[PBEsol on r2SCAN geometries] pair of Ru(0001) electrodes separated by amorphous HfO2, O vacancy (2.2 Å into the amorphous HfO2 from the electrode's outer plane; nearest its centre are O at 1.6 Å, Hf at 2.0 Å and O at 2.1 Å) in a stack (remark: atoms' shifts narrowly missed their lab check; one small model of the interface; the stack has a lower, rebuilt form; includes a wider rearrangement of the stack): defect-induced Hf 4f BE shift in the initial-state approximation (one atom, 3.4 Å from the defect center) = 0.06 eV, defect-induced Ru 3d BE shift in the initial-state approximation (one atom, 3.4 Å from the defect center) = -0.04 eV, defect-induced O 1s BE shift in the initial-state approximation (one atom, 3.5 Å from the defect center) = 0.16 eV, defect-induced Ru 3d BE shift in the initial-state approximation (one atom, 3.5 Å from the defect center) = -0.16 eV, defect-induced Ru 3d BE shift in the initial-state approximation (one atom, 3.7 Å from the defect center) = 0.03 eV
[PBEsol on HSE06 geometries] a-HfO2/a-SiO2 stack, O vacancy with added F (charge -1; 1.6 Å into the amorphous HfO2 from the interface; nearest its centre are F at 0.0 Å, Hf at 2.1 Å and Hf at 2.2 Å) in a stack (remark: atoms' shifts narrowly missed their lab check; one small model of the interface; includes a wider rearrangement of the stack; atoms move off their sites): defect-induced Hf 4f BE shift in the initial-state approximation (one atom, 2.6 Å from the defect center) = -0.04 eV, defect-induced O 1s BE shift in the initial-state approximation (one atom, 2.7 Å from the defect center) = -0.44 eV, defect-induced O 1s BE shift in the initial-state approximation (one atom, 2.8 Å from the defect center) = -0.37 eV, defect-induced O 1s BE shift in the initial-state approximation (one atom, 2.9 Å from the defect center) = -0.42 eV, defect-induced Hf 4f BE shift in the initial-state approximation (one atom, 3.2 Å from the defect center) = -0.50 eV, defect-induced O 1s BE shift in the initial-state approximation (one atom, 3.3 Å from the defect center) = -0.10 eV